DFT results

Compound & Symmetry & Case & Method & Remark & Result \\
\hline
a free-standing (-111) film of 2 cation layers cut from monoclinic (P21/c) ZrO2 & - & bare & r2SCAN on r2SCAN+rVV10 geometries & not checked against measurements & E$_{surf}$ (mean of both faces) 1.11 J m-2; energy with respect to the bulk monoclinic (P21/c) phase 769.8 meV per cation; absolute difference in E$_{vac}$ between the top and bottom surfaces 0.00 eV \\
free-standing (10-10) film of 3 cation layers cut from hexagonal (P-3m1) La2O3 & - & pristine surface, indexed using lattice parameters 3.9, 3.9 and 6.1 Å & PBEsol on r2SCAN+rVV10 geometries & not checked against measurements & E$_{surf}$ (mean of both faces) 1.40 J m-2; energy relative to the bulk hexagonal (P-3m1) phase 696.7 meV per cation; absolute difference in E$_{vac}$ between the top and bottom surfaces 0.01 eV \\
unsupported 6-cation-layer Hf$_{0.5}$Zr$_{0.5}$O$_{2}$ (001) slab cleaved from the monoclinic P21/c phase & - & cations ordered in alternating Hf and Zr planes, 2 HCl per surface, in-plane cell area 27 Å² & one-shot HSE06 on r2SCAN+rVV10 orbitals and geometries & not checked against measurements & E$_{surf}$ (mean of both faces, relative to the crystal and free HCl at 0 K) -0.05 J m-2; E − E$_{ref}$ (ref.: bulk monoclinic P21/c with isolated HCl at 0 K) -14.9 meV per cation; parent bulk phase energy with the monoclinic (P21/c) bulk set to zero 0.1 meV per cation; E$_{ads}$ per HCl on the clean slab (negative if exothermic) -1.326 eV \\
unsupported 5-cation-layer HfO$_{2}$ ($\bar{1}$11) slab cleaved from the monoclinic P21/c phase & - & NH$_{3}$ coverage of 1 per 44 Å² on each side & one-shot HSE06 on r2SCAN+rVV10 orbitals and geometries & not checked against measurements & E$_{surf}$ (mean of both faces, relative to the crystal and free NH3 at 0 K) 0.74 J m-2; E − E$_{ref}$ (ref.: bulk monoclinic P21/c with isolated NH$_{3}$ at 0 K) 201.4 meV per cation; E$_{ads}$ per NH$_{3}$ on the clean slab (negative if exothermic) -1.059 eV \\
cubic Co1 Si1 & P2$_{1}$3, no. 198 & (310)-oriented surface, outer planes as cut: Si/Co/Co/Si at depths of 0.0/0.1/0.2/0.3 Å & rev-vdW-DF2 & not checked against measurements & E$_{surf}$ 2.27 J m-2 \\
orthorhombic Si2 Zr1 & Cmcm, no. 63 & (110)-oriented surface, outer planes as cut: Si/Si/Si/Zr at depths of 0.0/0.4/1.1/1.6 Å, axes: 3.7 × 14.8 × 3.7 Å & r2SCAN+rVV10//rev-vdW-DF2 & not checked against measurements & E$_{surf}$ (at mid-range chemical potentials) 1.93 J m-2 \\